Computed values

At the transition-state theory on r2SCAN+rVV10 (no better than guessing on published processes) level, the initial uptake of bis(cyclopentadienyl)ruthenium after the inhibitor acetylacetone (enol) (100 Pa; a full layer wherever it stays) on bare Cu(111) versus methylated amorphous SiO2 (a model of SiOCH), with 2.8 Si-CH3 and 1.4 OH per nm² (precursor at 10 Pa) (remark: this method missed its lab check on sticking probabilities; first steps on ideal surfaces, not a film's selectivity; one patch of a glass that a learned potential made; the slab may have a lower form; this approach missed its lab check on selectivity; uptake on Cu(111) is rough; uptake on SiOCH may be too low) shows a log10 of the uptake rate on Cu(111) over that on SiOCH (150 °C) of 10.2, a log10 of the uptake rate on Cu(111) over that on SiOCH (250 °C) of 7.5 and a log10 of the uptake rate on Cu(111) over that on SiOCH (350 °C) of 5.7.
According to r2SCAN on r2SCAN+rVV10 geometries, a surface Ni atom (bonded to 6 Al and 4 Ni, and to Cl of the adsorbate; 0.2 Å below the adsorbate-free surface's top heavy atom; one of 2 alike) beside reacted Si2Cl6 (split into Cl5Si2 (on Ni) and Cl (on Al and Ni)) on NiAl(110) (clean surface) (at a coverage of 1.08/nm²) (remark: other products may be lower) has a Bader charge of Ni (ground state) of -1.39 e and a Bader charge of Ni (with the core hole, counting its charge) of -0.61 e.
According to r2SCAN + Boltzmann transport with a constant relaxation time, ScOsGe in P-62m, No. 189 (geometry optimized at the r²SCAN level) (remark: this method missed its lab check on Hall coefficients for a constant mean free path; a component's sign depends on the scattering that is assumed; may not be converged; so anisotropic that a polycrystal's value can lie far from the mean; numerically unsure, as it hardly conducts in one direction) has an ordinary weak-field Hall coefficient at 295 K (negative if electron-like) (field along a) of 8.12 ×10⁻¹⁰ m³/C, an ordinary weak-field Hall coefficient at 295 K (negative if electron-like) (field along c) of 64.1 ×10⁻¹⁰ m³/C and an ordinary weak-field Hall coefficient at 295 K (negative if electron-like) (averaged over directions) of 26.8 ×10⁻¹⁰ m³/C.
According to r2SCAN-D4//ωB97X-D3(BJ), the gas-phase dissociative ionization e⁻ + SnH3(NHtBu) → SnH3⁺ + NHtBu + 2 e⁻ (remark: not checked against measurements) has a thermochemical threshold energy at 0 K of 10.36 eV.
According to dielectric-dependent r2SCAN hybrid on r2SCAN geometries, As-site S in the core of the 30° As-core Shockley partial in GaAs in F-43m, No. 216 (Burgers vector 1/6⟨112⟩, line along ⟨110⟩, glide plane (111), core structure: glide set, with its core atoms paired along the line, one defect per 16.0 Å of line) (remark: the same calculation in r2SCAN missed its lab check in Si; includes the potential of a charged line, which depends on the cell) has a binding energy to the dislocation (positive if they attract, Fermi level at mid-gap, charge -1 at the core and +1 in the bulk) of 0.95 eV.
According to HSE06 (relaxed in HSE06), two H trapped at one O vacancy in amorphous In–Zn–O with an In:Zn cation ratio of 2:1 (E_F − E_CBM = 0, vs. ½O2 and ½H2) (remark: a learned potential made the glass; not checked against measurements) has a standard deviation over sites of the formation energy (charge +2) of 0.37 eV and a standard deviation over sites of the formation energy (charge 0) of 0.31 eV.
At the ωB97X-D3(BJ) level, gaseous Ir(acac)(cod)⁺ (doublet, cation of: (acetylacetonato)(1,5-cyclooctadiene)iridium) shows a Hirshfeld charge on the Ir atom of 0.47 e, a Hirshfeld charge on the acetylacetonato ligand of 0.08 e, a Hirshfeld charge on the 1,5-cyclooctadiene ligand of 0.45 e, a Hirshfeld spin population on the Ir atom of 0.91, a Hirshfeld spin population on the acetylacetonato ligand of 0.04 and a Hirshfeld spin population on the 1,5-cyclooctadiene ligand of 0.04.
At the HSE06 level, Li2Pd in P6/mmm, No. 191 (geometry optimized at the r²SCAN level) (remark: the lattice has imaginary phonons at 295 K in one or more functionals) shows a product ρλ of resistivity and mean free path (constant mean free path, along a) of 19.4 ×10⁻¹⁶ Ω m², a product ρλ of resistivity and mean free path (constant mean free path, along c) of 7.43 ×10⁻¹⁶ Ω m² and a product ρλ of resistivity and mean free path (constant mean free path, from the conductivity's mean over directions) of 12.6 ×10⁻¹⁶ Ω m².
At the r²SCAN level, an O atom (bonded to 4 Ga; to 3 Ga without the defect; 2.87 Å from the defect) at an O vacancy (charge +2; the missing O was bonded to 3 Ga; nearest metals Ga at 2.4 Å, Ga at 2.5 Å, Ga at 2.6 Å, Ga at 3.5 Å and Ga at 3.5 Å) in Ga2O3 in the amorphous state (remark: such values missed their lab check; a learned potential made the glass; includes a lasting rearrangement of the glass) shows a quadrupole coupling C_Q of ¹⁷O of 2.75 MHz and a field-gradient asymmetry η of 0.63.
According to r²SCAN, a Zn atom (bonded to 4 O; 3.43 Å from the defect) at an O vacancy (charge 0; the missing O was bonded to 3 In and 1 Ga; nearest metals In at 1.8 Å, In at 2.0 Å, In at 2.2 Å, Ga at 2.4 Å and Ga at 3.3 Å) in InGaZnO4 in the amorphous state (remark: not checked against measurements; a learned potential made the glass; with the core hole its sign may differ) has an initial-state Zn 1s binding-energy shift (relative to its element's mean in the defect-free film) of 0.09 eV and an initial-state Zn 1s binding-energy shift (relative to the same atom without the defect) of 0.04 eV.
According to RPBE//rev-vdW-DF2, the H-transfer step from adsorbed N2H4 to the Ru(10-15) surface, N2H4* → NH2NH* + H* (remark: not checked against measurements) has a reaction energy (each species adsorbed separately) of -0.41 eV.
At the optB88-vdW//r2SCAN+rVV10 level, MoO2Cl2 adsorbed on a full inhibitor layer of methanesulfonic acid (bound by MeSO3H + OH* → CH3SO3* + H2O; 3.6 per nm²) on amorphous Al2O3 surface bearing 7.2 OH groups per nm² (cell footprint 1.11 nm²) (remark: not checked against measurements; one patch of a glass that a learned potential made; the slab has a lower form) shows a molecular adsorption energy (negative if bound) of -0.93 eV.